Calculated properties

Compound, Space group, Functional, Remark, Result
rhombohedral BaAl2HfO6, R-3, r2SCAN, doubtful, hole mass (harmonic mean over directions) 2.219 m_e
AgZn5, I4/mcm, PET-MAD-S 1.6 (machine-learned potential), -, lowest optical phonon at the zone centre (negative if imaginary) -42.25 cm⁻¹